Calculated properties

crystal & space group & functional & electronic dielectric permittivity ε_el (r2SCAN meta-GGA) \\
\hline
ScHI2 & R3m, rhombohedral & r²SCAN & 6.21 \\